{"compound": "Ba2Ag5BiSe5S", "space_group": "Cm", "method": "HSE", "remark": "doubtful: it includes the strain energy of another functional's geometry", "energy of mixing from Ba2Ag5BiS6 and Ba2Ag5BiSe6 in the C2/m structure [meV/atom]": 2.046}